First-principles data

| Compound | Symmetry | Functional | Remark | Ti3CoRh2–Ti3CuRh2 mixing energy (P4/mmm endmembers as reference) [meV per atom] |
|---|---|---|---|---|
| Ti6CoCuRh4 intermetallic | I4/mmm | r2SCAN meta-GGA | doubtful: the cell and its end members may not have kept one structure | 0.209 |